Calculated properties

formula	case	method	remark	result
H atom in an interstitial position near the boundary between orthorhombic HfO2(100) and amorphous SiO2	on the a-SiO2 side, 0.9 Å from interface 1, bonds: 1 O at charge +1, 1 Si at charge -1	HSE06 hybrid DFT	one site in one model; this method missed its lab check	ε(+1/-1) − E_VBM (orthorhombic HfO2) 4.01 eV; trap depth ε(+1/-1) below the o-HfO2 CBM 2.02 eV; trap energy ET − EV for the +1/-1 transition, with respect to the a-SiO2 valence band 4.56 eV; E_CBM(a-SiO2) − ε(+1/-1) 2.91 eV
V_O near the interface of orthorhombic HfO2 with its (100) face on amorphous Al2O3	4.2 Å from interface 1 in a-Al2O3, coordinated by 3 Al	r2SCAN meta-GGA	one site in one model; a metastable level in HSE06; the same calculation in HSE06 missed its lab check	ε(+1/0) − E_VBM (orthorhombic HfO2) 2.91 eV